| crystal | space group | theory | result |
|---|---|---|---|
| Sr<sub>2</sub>Ge<sub>2</sub>S<sub>5</sub> | P2<sub>1</sub>/c, No. 14 | r2SCAN | E<sub>hull</sub> 0.0 meV/atom; atomization energy per atom 4.26 eV per atom; ρ 3.68 g/cm^3 |
| Sc4SbPSe2 | P2/m | r2SCAN | average volume per atom 21 A^3/atom |
| TiZrSc | P-6m2, No. 187 | r2SCAN | formation energy 0.1 eV per atom |
| ZrNpSr<sub>2</sub>O<sub>6</sub> | C2/m, No. 12 | r²SCAN+U | magnetic moment per atom 0.0 μ_B/atom |
| V<sub>2</sub>TiAs<sub>3</sub> | Pmc2<sub>1</sub>, No. 26 | r2SCAN | number of electrons in occupied 4p states per As atom 3.8; barycentre of the filled part of the As 4p band referenced to the Fermi energy -3.53 eV |
| K<sub>3</sub>P<sub>2</sub> | C2/c, No. 15 | r²SCAN+rVV10 | average volume per atom 29 A^3/atom |
| buckhornite (AuBiPb<sub>2</sub>Te<sub>2</sub>S<sub>3</sub>) | - | r²SCAN+rVV10 | 44 component of the elastic stiffness tensor in Voigt notation 7.6 GPa; 55 component of the elastic stiffness tensor in Voigt notation 8.7 GPa; 66 component of the elastic stiffness tensor in Voigt notation 56.0 GPa |
| Al<sub>2</sub>Na<sub>7</sub>Sb<sub>5</sub> | P2<sub>1</sub>/m, No. 11 | r²SCAN+rVV10 | number of electrons in occupied 3p states per Al atom 2.0; number of electrons in occupied 5s states per Sb atom 1.6; Sb 5s-band center vs. VBM (occupied states) -8.90 eV; number of electrons in occupied 5p states per Sb atom 4.2; Sb 5p-band center vs. VBM (occupied states) -2.00 eV |
| Au<sub>4</sub>RuY<sub>5</sub> | P4/mmm, No. 123 | r2SCAN | real permittivity ε′ at 633 nm -3.0; ε″(633 nm) 9.8 |
| Cs2CaCl4 | I4/mmm | r²SCAN+rVV10 shifted to the HSE06 gap | long-wavelength limit of the optical refractive index n<sub>∞</sub> 1.62; electronic dielectric constant 2.62; refractive index n (λ = 589 nm) 1.64; double refraction at long wavelengths 0.007; 589 nm birefringence 0.007; Abbe coefficient 48 |
| GaAg<sub>2</sub>BaSe<sub>4</sub> | I222, No. 23 | r²SCAN+rVV10 | shear elastic modulus 19.9 GPa; modulus of elasticity in tension 52.5 GPa; Poisson's ratio (μ) 0.32; ρ 6.04 g/cm^3; bulk modulus 46.3 GPa; universal elastic anisotropy (A<sub>U</sub>) 0.41 |
| i-MAX Al<sub>3</sub>Cr<sub>4</sub>Zr<sub>2</sub>C<sub>3</sub> | - | r2SCAN | number of electrons in occupied 4d states per Zr atom 3.0; barycentre of the filled part of the Zr 4d band referenced to the Fermi energy -3.00 eV; number of electrons in occupied 3d states per Cr atom 5.1; barycentre of the filled part of the Cr 3d band referenced to the Fermi energy -2.59 eV; number of electrons in occupied 3p states per Al atom 2.4; barycentre of the filled part of the Al 3p band referenced to the Fermi energy -3.53 eV |